Simulation summary

DFT-r2SCAN run on Ni₈SnAs₂ (space group P1̄, no. 2) finished: 3d orbital population per Ni atom (occupied states) = 8.9, mean energy of the filled nickel 3d states measured from the Fermi level = -1.85 eV, 5s orbital population per Sn atom (occupied states) = 1.4, mean energy of the filled tin 5s states measured from the Fermi level = -8.76 eV, 5p orbital population per Sn atom (occupied states) = 3.1, mean energy of the filled tin 5p states measured from the Fermi level = -4.22 eV
DFT-r2SCAN run on KMg₄(PO₄)₃ (space group Pnnm, no. 58) finished: average volume of potassium atoms by Bader partitioning = 19.9 Å^3, average volume of magnesium atoms by Bader partitioning = 4.9 Å^3, average volume of phosphorus atoms by Bader partitioning = 2.7 Å^3, average volume of oxygen atoms by Bader partitioning = 15.8 Å^3
DFT-r2SCAN run on YAgSeS (space group Cmm2, no. 35) finished: elastic constant C11 = 122 GPa, elastic constant C12 = 33.3 GPa, elastic constant C13 = 42.9 GPa, elastic constant C22 = 119 GPa, elastic constant C23 = 51.0 GPa, elastic constant C33 = 91.4 GPa
DFT-r2SCAN run on NiRu3As4 (space group Pm) finished: spectral reflectance R(λ) at 450 nm = 48 %, spectral reflectance R(λ) at 550 nm = 48 %, spectral reflectance R(λ) at 633 nm = 49 %, spectral reflectance R(λ) at 650 nm = 49 %
DFT-r2SCAN run on MgAg₅ (space group Amm2, no. 38) finished: imaginary dielectric function ε2 (interband only) at 3 eV = 1.8, imaginary dielectric function ε2 (interband only) at 5 eV = 3.6
r2SCAN+rVV10 run on NH₄Ga(NH₃)F₄ (space group C2/m, no. 12) finished: electron effective mass m* = 0.51 m0
DFT-r2SCAN run on Ca₂PdGa₇ (space group P4̄m2, no. 115) finished: average Ca Bader charge = 1.40 e, average Pd Bader charge = -0.85 e, average Ga Bader charge = -0.28 e
DFT-r2SCAN run on ZnAl₂S₄ (zinc aluminum sulfide) (space group I4̄, no. 82) finished: modulus of rigidity (G) = 31.6 GPa, Young's modulus (Y) = 78.7 GPa, Poisson's ratio ν = 0.25, volumetric mass density = 2.81 g/cm3, bulk modulus −V(∂P/∂V) = 51.6 GPa, AU = 0.98; vs observed: ZnAl2S4 (wurtzite, P63mc): density = 2.63 g/cm³ (prepared at 1100 C, pycnometry)